DFT results

According to DFT-PBEsol, ordered Si<sub>0.125</sub>Ge<sub>0.875</sub> (P-4m2, tetragonal) (uniaxial strain ∥ [110]: -1%) has an energy relative to the unstrained cell of 0.679 meV/atom and a uniaxial stress, positive in tension of -0.963 GPa.

At the PET-MAD-S 1.6 (machine-learned potential) level, Rb<sub>2</sub>PdAsP (P2<sub>1</sub>/m, monoclinic) (ε<sub>biax</sub> = +2.4% in the (001) plane, all other strains zero) shows an energy relative to the unstrained cell of 4.677 meV/atom and a mean in-plane stress, positive in tension of 0.992 GPa.